First-principles data

An O atom (bonded to 2 Ga and 1 Zn; 2.49 Å from the defect) at an O vacancy holding two H (charge +2; as one H on metal and a hydroxyl; the missing O was bonded to 3 Ga; nearest metals Ga at 1.6 Å, Ga at 2.1 Å, Ga at 2.7 Å, Ga at 2.9 Å and In at 3.4 Å) in amorphous InGaZnO4 cooled from the melt at 3 K/ps was studied in HSE06 on r2SCAN geometries (remark: such values missed their lab check; a learned potential made the glass; includes a lasting rearrangement of the glass), where its quadrupole coupling C_Q of ¹⁷O equals -4.54 MHz.
An O atom (bonded to 3 Ga; 2.71 Å from the defect) at interstitial H (charge -1; as a hydroxyl; nearest metals Ga at 2.4 Å, Ga at 2.4 Å, In at 2.5 Å, In at 2.6 Å and Ga at 3.0 Å) in amorphous oxide of In and Ga in the atomic ratio 1:5 was studied in HSE06 on r2SCAN geometries (remark: such values missed their lab check; a learned potential made the glass; metals trap two of the electrons, and in HSE06 such forms are almost never as stable as charge +1), where its quadrupole coupling C_Q of ¹⁷O equals 5.60 MHz.
Within HSE06 on r2SCAN geometries, an O atom (bonded to 3 Ga; 3.01 Å from the defect) at an O vacancy (charge +2; the missing O was bonded to 1 In and 2 Ga; nearest metals Ga at 2.3 Å, In at 2.3 Å, Ga at 2.8 Å, Ga at 3.2 Å and Ga at 3.2 Å) in amorphous In-Ga-Zn oxide (In:Ga:Zn = 1:3:2) (remark: such values missed their lab check; a learned potential made the glass) is found to have a quadrupole coupling C_Q of ¹⁷O of 5.80 MHz.
Within r2SCAN with semicore states, an O atom (bonded to 2 In, 1 Ga and 1 Zn at 2.05 to 2.24 Å) in In-Ga-Zn oxide (amorphous, 2:2:1 metal atomic ratio) (pristine, quenched model 2) (remark: such values missed their lab check; a learned potential made the glass) is found to have a quadrupole coupling C_Q of ¹⁷O of -3.23 MHz.
An O atom (bonded to 3 In and 1 Zn; 3.73 Å from the defect) at interstitial H (charge +1; as a hydroxyl; nearest metals Zn at 2.3 Å, Zn at 2.3 Å, In at 2.6 Å, In at 2.9 Å and In at 3.0 Å) in In-Ga-Zn oxide (amorphous, 3:1:2 metal atomic ratio) was studied in HSE06 on r2SCAN geometries (remark: such values missed their lab check; a learned potential made the glass), where its quadrupole coupling C_Q of ¹⁷O equals -2.80 MHz.
Within HSE06 on r2SCAN geometries, an O atom (bonded to 3 In; 2.51 Å from the defect) at an O vacancy (charge +2; the missing O was bonded to 4 In; nearest metals In at 2.3 Å, In at 2.3 Å, In at 2.6 Å, In at 2.6 Å and In at 3.3 Å) in amorphous In-Ga-Zn oxide (In:Ga:Zn = 4:2:3) (remark: such values missed their lab check; a learned potential made the glass) is found to have a quadrupole coupling C_Q of ¹⁷O of 6.60 MHz.
An O atom (bonded to 4 In; 3.58 Å from the defect) at an O vacancy holding one H (charge -1; as H on metal; the missing O was bonded to 3 In; nearest metals In at 2.1 Å, In at 2.1 Å, In at 2.2 Å, Ga at 3.3 Å and In at 3.3 Å) in In-Ga-Zn oxide (amorphous, 2:1:2 metal atomic ratio) was studied in r2SCAN meta-GGA (remark: such values missed their lab check; a learned potential made the glass; metals trap two of the electrons, and in HSE06 such forms are almost never as stable as charge +1), where its quadrupole coupling C_Q of ¹⁷O equals -2.71 MHz and its field-gradient asymmetry η equals 0.50.
Within r2SCAN meta-GGA, an O atom (bonded to 2 In and 2 Zn; to 3 In and 2 Zn without the defect; 2.88 Å from the defect) at an O vacancy (charge 0; the missing O was bonded to 1 In and 3 Zn; nearest metals Zn at 1.7 Å, Zn at 1.9 Å, In at 2.2 Å, Zn at 2.4 Å and Zn at 3.1 Å) in amorphous oxide of In and Zn in the atomic ratio 1:3 (remark: such values missed their lab check; a learned potential made the glass; it may ionize in a larger cell) is found to have a quadrupole coupling C_Q of ¹⁷O of 1.30 MHz and a field-gradient asymmetry η of 0.26.
An O atom (bonded to 1 In and 2 Ga; 2.66 Å from the defect) at interstitial H (charge -1; as a hydroxyl; nearest metals Ga at 2.4 Å, In at 2.6 Å, Ga at 2.9 Å, Ga at 3.0 Å and Ga at 3.1 Å) in amorphous oxide of In and Ga in the atomic ratio 1:1 was studied in r2SCAN meta-GGA (remark: such values missed their lab check; a learned potential made the glass; metals trap two of the electrons, and in HSE06 such forms are almost never as stable as charge +1; includes a lasting rearrangement of the glass), where its quadrupole coupling C_Q of ¹⁷O equals 4.48 MHz and its field-gradient asymmetry η equals 0.52.
An O atom (bonded to 4 In; 3.04 Å from the defect) at an O vacancy holding two H (charge +2; as one H on metal and a hydroxyl; the missing O was bonded to 3 In; nearest metals In at 1.8 Å, In at 2.2 Å, In at 2.3 Å, In at 3.7 Å and In at 3.7 Å) in amorphous oxide of In and Ga in the atomic ratio 3:1 was studied in LAK on r2SCAN geometries (remark: such values missed their lab check; a learned potential made the glass), where its quadrupole coupling C_Q of ¹⁷O equals -0.16 MHz.
An O atom (bonded to 2 In, 1 Ga and 1 Zn at 1.87 to 2.24 Å) in In-Ga-Zn oxide (amorphous, 4:1:1 metal atomic ratio) (pristine, quenched model 4) was studied in HSE06 on r2SCAN geometries (remark: such values missed their lab check; a learned potential made the glass), where its quadrupole coupling C_Q of ¹⁷O equals 1.94 MHz.
An O atom (bonded to 3 Ga; 3.82 Å from the defect) at interstitial H (charge -1; as a hydroxyl; nearest metals Ga at 2.4 Å, Zn at 2.5 Å, Zn at 2.5 Å, In at 2.6 Å and Ga at 2.8 Å) in In-Ga-Zn oxide (amorphous, 1:2:1 metal atomic ratio) was studied in r2SCAN meta-GGA (remark: such values missed their lab check; a learned potential made the glass; metals trap two of the electrons, and in HSE06 such forms are almost never as stable as charge +1), where its quadrupole coupling C_Q of ¹⁷O equals 5.21 MHz and its field-gradient asymmetry η equals 0.34.
An O atom (bonded to 1 In and 2 Zn at 1.91 to 2.04 Å) in In-Ga-Zn oxide (amorphous, 1:1:2 metal atomic ratio) (pristine, quenched model 2) was studied in HSE06 on r2SCAN geometries (remark: such values missed their lab check; a learned potential made the glass), where its quadrupole coupling C_Q of ¹⁷O equals -2.70 MHz.
An O atom (bonded to 3 In and 1 Zn; 3.27 Å from the defect) at an O vacancy (charge 0; the missing O was bonded to 1 In and 3 Zn; nearest metals In at 1.3 Å, Zn at 1.7 Å, Zn at 2.4 Å, Zn at 2.6 Å and Zn at 3.5 Å) in amorphous oxide of In and Zn in the atomic ratio 1:2 was studied in LAK on r2SCAN geometries (remark: such values missed their lab check; a learned potential made the glass), where its quadrupole coupling C_Q of ¹⁷O equals -1.42 MHz.
An O atom (bonded to 2 Ga and 1 Zn; 2.58 Å from the defect) at an O vacancy holding one H (charge -1; as H on metal; the missing O was bonded to 3 Ga; nearest metals Ga at 1.4 Å, Ga at 1.6 Å, Ga at 2.2 Å, Ga at 3.4 Å and Zn at 3.4 Å) in amorphous oxide of Ga and Zn in the atomic ratio 2:1 was studied in LAK on r2SCAN geometries (remark: such values missed their lab check; a learned potential made the glass; metals trap two of the electrons, and in HSE06 such forms are almost never as stable as charge +1), where its quadrupole coupling C_Q of ¹⁷O equals 5.40 MHz.
Within LAK on r2SCAN geometries, an O atom (bonded to 2 In and 1 Ga at 1.84 to 2.17 Å) in In-Ga-Zn oxide (amorphous, 3:1:1 metal atomic ratio) (pristine, quenched model 4) (remark: such values missed their lab check; a learned potential made the glass; the sign means little, as η is near 1) is found to have a quadrupole coupling C_Q of ¹⁷O of -2.45 MHz.
Within r2SCAN with semicore states, an O atom (bonded to 2 Ga and 2 Zn at 1.85 to 2.12 Å) in amorphous In-Ga-Zn oxide (In:Ga:Zn = 2:1:1) (defect-free, quenched sample 7) (remark: such values missed their lab check; a learned potential made the glass) is found to have a quadrupole coupling C_Q of ¹⁷O of -3.19 MHz.
Within r2SCAN meta-GGA, an O atom (bonded to 2 Ga and 1 Zn; 3.51 Å from the defect) at interstitial H (charge +1; as a hydroxyl; nearest metals Zn at 2.3 Å, Zn at 2.4 Å, Zn at 2.5 Å, Zn at 2.8 Å and Zn at 3.2 Å) in amorphous Ga-Zn oxide (Ga:Zn = 1:1) (remark: such values missed their lab check; a learned potential made the glass) is found to have a quadrupole coupling C_Q of ¹⁷O of 5.66 MHz and a field-gradient asymmetry η of 0.29.
An O atom (bonded to 2 In and 1 Zn; to 3 In and 1 Zn without the defect; 2.29 Å from the defect) at an O vacancy (charge +2; the missing O was bonded to 2 In and 1 Zn; nearest metals Zn at 2.0 Å, In at 2.4 Å, In at 2.5 Å, In at 3.4 Å and In at 3.5 Å) in In-Ga-Zn oxide (amorphous, 5:1:3 metal atomic ratio) was studied in HSE06 on r2SCAN geometries (remark: such values missed their lab check; a learned potential made the glass), where its quadrupole coupling C_Q of ¹⁷O equals -4.17 MHz.
An O atom (bonded to 2 In and 2 Zn; 3.82 Å from the defect) at interstitial H (charge -1; as a hydroxyl; nearest metals In at 2.3 Å, Zn at 2.3 Å, In at 2.4 Å, In at 2.5 Å and In at 2.9 Å) in amorphous oxide of In and Zn in the atomic ratio 2:1 was studied in r2SCAN meta-GGA (remark: such values missed their lab check; a learned potential made the glass; it may ionize in a larger cell; metals trap two of the electrons, and in HSE06 such forms are almost never as stable as charge +1; includes a lasting rearrangement of the glass), where its quadrupole coupling C_Q of ¹⁷O equals 3.87 MHz and its field-gradient asymmetry η equals 0.27.
Within LAK on r2SCAN geometries, an O atom (bonded to 4 Zn; 2.66 Å from the defect) at interstitial H (charge -1; as H on metal; nearest metals Zn at 1.7 Å, Zn at 1.7 Å, In at 2.7 Å, In at 3.0 Å and Zn at 3.0 Å) in amorphous oxide of In and Zn in the atomic ratio 1:5 (remark: such values missed their lab check; a learned potential made the glass; usually not the lowest form at this charge) is found to have a quadrupole coupling C_Q of ¹⁷O of 3.10 MHz.
An O atom (bonded to 3 Ga at 1.85 to 1.98 Å) (the higher in coupling of 2 such) in Ga2O3 (amorphous) (pristine, quenched model 4) was studied in LAK on r2SCAN geometries (remark: such values missed their lab check; a learned potential made the glass), where its quadrupole coupling C_Q of ¹⁷O equals 6.41 MHz.
Within r2SCAN meta-GGA, an O atom (bonded to 3 In and 1 Zn at 2.00 to 2.39 Å) in amorphous In-Zn oxide (In:Zn = 1:1) (defect-free, quenched sample 1) (remark: such values missed their lab check; a learned potential made the glass) is found to have a quadrupole coupling C_Q of ¹⁷O of 2.37 MHz and a field-gradient asymmetry η of 0.84.
An O atom (bonded to 1 In and 3 Zn at 1.92 to 2.19 Å) (the higher in coupling of 2 such) in In-Ga-Zn oxide (amorphous, 1:1:4 metal atomic ratio) (pristine, quenched model 3) was studied in HSE06 on r2SCAN geometries (remark: such values missed their lab check; a learned potential made the glass), where its quadrupole coupling C_Q of ¹⁷O equals 3.71 MHz.